Computed values

Calculations on hexagonal La2O3 in P-3m1 with LDA yield a calculated bandgap of 3.73 eV. Experiment gives La2O3 (P-3m1) a band gap of 5.7 eV. With PBEsol, we obtain for PbZnO2 in P4/nmm ((001) in-plane biaxial strain of +1%) an out-of-plane strain normal to (001) of -1.069 %.